Calculated properties

## triclinic TaNbIr4 [P1]
PBEsol+DMFT results
largest long-lived d-shell local moment in the paramagnetic state: 0.061 Bohr magnetons
largest instantaneous d-shell magnetic moment: 1.690 Bohr magnetons
effective mass enhancement: 1.014

## Co3PdN [Pm-3m]
PBEsol+DMFT results
largest long-lived d-shell local moment in the paramagnetic state: 1.085 Bohr magnetons
largest instantaneous d-shell magnetic moment: 1.701 Bohr magnetons

## alpha-MoO3, Pd_Mo, 25% Pd
PBEsol+DMFT results
largest long-lived d-shell local moment in the paramagnetic state: 0.118 Bohr magnetons
largest instantaneous d-shell magnetic moment: 1.278 Bohr magnetons

## trigonal Co3Ni2Cu5 [P3m1], Fe_Cu (site 1 of 5), 20% Fe
PBEsol+DMFT results
largest long-lived d-shell local moment in the paramagnetic state: 2.042 Bohr magnetons
largest instantaneous d-shell magnetic moment: 2.470 Bohr magnetons

## hexagonal V2ZnN [P63/mmc]
PBEsol+DMFT results
largest long-lived d-shell local moment in the paramagnetic state: 0.194 Bohr magnetons
largest instantaneous d-shell magnetic moment: 1.864 Bohr magnetons

## orthorhombic Ta4TiC5 [Immm], (010)-oriented surface, 4.4 Å film
PBEsol+DMFT results
largest long-lived d-shell local moment in the paramagnetic state: 0.079 Bohr magnetons
largest instantaneous d-shell magnetic moment: 1.518 Bohr magnetons
effective mass enhancement: 1.029

## trigonal Sr3PdSn3Bi2 [P31m], Sn_Bi^{0}, 27-atom cell
PBEsol+DMFT results
largest long-lived d-shell local moment in the paramagnetic state: 0.014 Bohr magnetons
largest instantaneous d-shell magnetic moment: 0.627 Bohr magnetons

## Cr6AlP [Pm-3]
PBEsol+DMFT results
largest long-lived d-shell local moment in the paramagnetic state: 0.158 Bohr magnetons
largest instantaneous d-shell magnetic moment: 1.967 Bohr magnetons

## tetragonal HfFe4Ge2 [P42/mnm], (100)-oriented surface, 10.4 Å film
PBEsol+DMFT results
largest long-lived d-shell local moment in the paramagnetic state: 2.727 Bohr magnetons
largest instantaneous d-shell magnetic moment: 2.887 Bohr magnetons

## cubic TaFe [Pm-3m], vanadium on the Ta site, 1 in 16
PBEsol+DMFT results
largest long-lived d-shell local moment in the paramagnetic state: 0.895 Bohr magnetons
largest instantaneous d-shell magnetic moment: 1.952 Bohr magnetons

## Heusler NbCo2Al, In_Nb, 1 in 8
PBEsol+DMFT results
largest long-lived d-shell local moment in the paramagnetic state: 0.591 Bohr magnetons
largest instantaneous d-shell magnetic moment: 1.707 Bohr magnetons

## hexagonal MoIr3 [P63/mmc], Co_Mo, 16.7% Co
PBEsol+DMFT results
largest long-lived d-shell local moment in the paramagnetic state: 1.235 Bohr magnetons
largest instantaneous d-shell magnetic moment: 1.760 Bohr magnetons